Formula; Case; Theory; Remark; Result
H/InN(000-1); reaction GaH(g) + H* → GaH2* (insertion in a surface bond) at a surface N atom, 0.75 ML H coverage, 1.30 nm² surface cell; r2SCAN+rVV10; -; "Bader charge of the reacting N atom at the transition state -1.41 e; Bader charge of the reacting H atom at the transition state -0.03 e; Bader charge of the reacting Ga atom at the transition state 0.89 e"
otherwise H-covered GaN(0001); "reaction SiH2Cl2(g) + NH2* → NH(SiH2Cl)* + HCl(g) (exchange with a surface group; the molecule's Si atom gives one of its own H atoms to the leaving group, and takes the surface's) at a surface Ga atom, H on three top atoms in four, a neighbouring Ga bears H, 1.05 nm² cell"; r2SCAN+rVV10; "other bonds change too; the saddle covers only a later part of the step; the surface rearranged as it relaxed"; "Bader charge of the reacting N atom at the transition state -1.69 e; Bader charge of the reacting Si atom at the transition state 2.96 e; Bader charge of the reacting Cl atom at the transition state -0.63 e"